Calculated properties

Q: What does HISS give for N on O's site near the interface of monoclinic HfO2(001) on amorphous SiO2 (0.5 Å into the monoclinic HfO2 from interface 2, at a site bonded to 2 Hf + 1 Si) (remark: one site in one model; a metastable level in HSE06; involves a charge at which the stack's own anions bond to each other; the same calculation in HSE06 missed its lab check)?
A: The E<sub>t</sub> − E<sub>V</sub> (+2/0, m-HfO<sub>2</sub>) is 1.46 eV.